Calculations on V_C near the interface of SiO2 on the polar faces of 4H-SiC (0.6 Å from interface 2 toward the 4H-SiC bulk, C face (000-1) of 4H-SiC in contact with SiO2, Si-coordinated site, CN = 4) with r2SCAN meta-GGA (remark: one site in one model; the defect moves or rebonds away from this site; the same calculation in HSE06 missed its lab check) yield a transition level above valence band of 4H-SiC (+2/+1) of 0.94 eV and a transition level above valence band of 4H-SiC (+1/0) of 1.59 eV.